{"formula": "amorphous SiOₓ with x = 1.75 (modelled as Si40O70)", "case": "reaction Si-Si + HF → Si-F + H-Si of one molecule with one Si-Si bond, at one 2.35 Å bond picked for a low product, with the attacked Si bonded to 3 O and 1 Si, and the leaving Si to 3 O and 1 Si at angles of 106°, 111° and 113° to the bond", "xc": "r2SCAN on r2SCAN+rVV10 geometries", "remark": "not checked against measurements; the glass is a bond-switching model", "energy of the molecule beside the bond before it reacts (relative to the free gas and the empty glass) [eV]": -0.36}
{"formula": "a-SiOCN (11 at.% H, Si40O40N18C10H14 supercell)", "case": "reaction Si-N + HF → Si-F + H-N of one molecule with one Si-N bond, one site chosen for a low-lying product: 1.75 Å bond, attacked Si with 2 O and 2 N neighbors, leaving N with 3 Si neighbors, angles to the bond 125° and 126°", "xc": "PBE0-D3(BJ) on r2SCAN+rVV10 geometries", "remark": "not checked against measurements; the glass is a bond-switching model", "energy of the molecule beside the bond before it reacts (relative to the free gas and the empty glass) [eV]": -0.41}